monoclinic W4S5Se3 [Pm], (001) in-plane biaxial strain of +0.5%
functional: PBE+D3(BJ)
longest distance from Se to its first shell of neighbours: 2.533 Å
strain normal to the (001) plane: -0.173 %

monoclinic SnHfS2Se2 [Pm], pressure: 1 GPa
functional: PBE+D3(BJ)
longest distance from Se to its first shell of neighbours: 2.716 Å
change in volume: -3.030 %

monoclinic CoFeK2Se4 [C2], (001) in-plane biaxial strain of -1.2%
functional: DFT-PBE
longest distance from Se to its first shell of neighbours: 2.332 Å
strain normal to the (001) plane: 0.441 %

triclinic Te5Se7 [P1], (001) in-plane biaxial strain of +2%
functional: DFT-PBEsol
longest distance from Se to its first shell of neighbours: 2.699 Å
strain normal to the (001) plane: -2.499 %

monoclinic Hg2SSe [Cm], (001) in-plane biaxial strain of -1.2%
functional: DFT-PBEsol
longest distance from Se to its first shell of neighbours: 2.656 Å
strain normal to the (001) plane: 1.514 %

orthorhombic Cd4PbSe5 [Imm2], (010) in-plane biaxial strain of -0.75%
functional: DFT-PBE
longest distance from Se to its first shell of neighbours: 3.006 Å
strain normal to the (010) plane: 0.856 %

monoclinic In4S5Se [C2], (010) in-plane biaxial strain of +2.4%
functional: DFT-PBE
longest distance from Se to its first shell of neighbours: 2.777 Å
strain normal to the (010) plane: -2.345 %

monoclinic SnGe4Se5 [Cm], (001) in-plane biaxial strain of -2%
functional: DFT-PBEsol
longest distance from Se to its first shell of neighbours: 3.033 Å
strain normal to the (001) plane: 2.393 %

orthorhombic NbCuCs2Se4 [Fddd], uniaxially strained by +4.5% along [001]
functional: DFT-PBEsol
longest distance from Se to its first shell of neighbours: 2.424 Å
mean transverse strain: -0.891 %

monoclinic SnGe7Se8 [Cm], (001) in-plane biaxial strain of +2.4%
functional: r²SCAN+rVV10
longest distance from Se to its first shell of neighbours: 2.775 Å
strain normal to the (001) plane: -1.196 %

monoclinic Bi3Se4Br [C2/m], uniaxially strained by -1.6% along [010]
functional: DFT-PBEsol
longest distance from Se to its first shell of neighbours: 2.833 Å
mean transverse strain: 0.481 %

Cd3ZnSe4 [P21], +1.5% uniaxial strain along [001]
functional: DFT (r2SCAN)
longest distance from Se to its first shell of neighbours: 2.687 Å
mean transverse strain: -0.535 %

monoclinic W4Se5Te3 [Cm], (100) in-plane biaxial strain of +1.6%
functional: PBE+D3(BJ)
longest distance from Se to its first shell of neighbours: 2.564 Å
strain normal to the (100) plane: -0.651 %

triclinic Te2Se7 [P1], pressure: 0.5 GPa
functional: DFT-PBEsol
longest distance from Se to its first shell of neighbours: 2.657 Å
change in volume: -1.753 %

orthorhombic Mn2SeSO8 [Amm2], (001) in-plane biaxial strain of -1%
functional: DFT (r2SCAN)
longest distance from Se to its first shell of neighbours: 1.672 Å
strain normal to the (001) plane: 0.929 %

tetragonal PbSn3Se2Te2 [I4/mmm], +3% biaxial strain in (001), no Poisson relaxation
functional: DFT (LDA)
longest distance from Se to its first shell of neighbours: 3.140 Å

monoclinic PdPtSe4 [P2_1/c], pressure: 2 GPa
functional: rev-vdW-DF2
longest distance from Se to its first shell of neighbours: 2.521 Å
change in volume: -9.498 %

monoclinic SnZrSe4 [P2/m], (100) in-plane biaxial strain of -3%
functional: PBE+D3(BJ)
longest distance from Se to its first shell of neighbours: 2.772 Å
strain normal to the (100) plane: 3.352 %

orthorhombic Sb2Se3 (diantimony triselenide) [Pnma], uniaxially strained by +2% along [010]
functional: PBE+D3(BJ)
longest distance from Se to its first shell of neighbours: 2.802 Å
mean transverse strain: -0.677 %

SnGeS3Se [Ima2], -1.5% biaxial strain in the (001) plane
functional: DFT (r2SCAN)
longest distance from Se to its first shell of neighbours: 2.662 Å
strain normal to the (001) plane: 0.747 %

orthorhombic SnGeSeTe [Pmc2_1], (100) in-plane biaxial strain of -2%
functional: r²SCAN+rVV10
longest distance from Se to its first shell of neighbours: 2.793 Å
strain normal to the (100) plane: 1.117 %

monoclinic Sn2Hf2S7Se [Cm], (001) in-plane biaxial strain of -2%
functional: DFT-PBEsol
longest distance from Se to its first shell of neighbours: 2.697 Å
strain normal to the (001) plane: 0.855 %

orthorhombic Pb2ZrBaSe7 [Imma], pressure: 1.5 GPa
functional: DFT-PBEsol
longest distance from Se to its first shell of neighbours: 3.156 Å
change in volume: -3.504 %

monoclinic ZnCd4SeS4 [Cm], uniaxially strained by -2.4% along [010]
functional: DFT-PBEsol
longest distance from Se to its first shell of neighbours: 2.611 Å
mean transverse strain: 0.810 %

monoclinic Pb3SSe2 [C2/m], (001) in-plane biaxial strain of +3.6%
functional: DFT (r2SCAN)
longest distance from Se to its first shell of neighbours: 3.139 Å
strain normal to the (001) plane: -3.747 %

monoclinic BiSb3Se2Te4 [Cm], (001) in-plane biaxial strain of +1.6%
functional: DFT-PBEsol
longest distance from Se to its first shell of neighbours: 3.098 Å
strain normal to the (001) plane: -1.217 %

orthorhombic Sn2CSe6 [C222]
functional: DFT-PBEsol
longest distance from Se to its first shell of neighbours: 2.563 Å

orthorhombic ZnGa2Se4 (zinc selenogallate) [Ama2], (001) in-plane biaxial strain of -0.5%
functional: DFT-PBEsol
longest distance from Se to its first shell of neighbours: 2.489 Å
strain normal to the (001) plane: 0.485 %

orthorhombic NiMnSSe [Pmc2_1], uniaxially strained by +1% along [100]
functional: DFT-PBEsol
longest distance from Se to its first shell of neighbours: 2.474 Å

monoclinic Pb6S3SeTe2 [C2/m], (100) in-plane biaxial strain of -1%
functional: DFT-PBE
longest distance from Se to its first shell of neighbours: 3.129 Å
strain normal to the (100) plane: 0.731 %

orthorhombic MoW3Se8 [Pmm2], pressure: 6 GPa
functional: PBE+D3(BJ)
longest distance from Se to its first shell of neighbours: 2.516 Å
change in volume: -7.949 %

monoclinic In8TeSeS6 [Cm], (010) in-plane biaxial strain of -1.5%
functional: DFT-PBE
longest distance from Se to its first shell of neighbours: 2.688 Å